[optPBE-vdW] Ba2GeI6 in R-3m: heat of formation = -1.6 eV/atom
[PBEsol] HfZr3V4Ge4 in I4mm: average volume per atom = 16 Å³/atom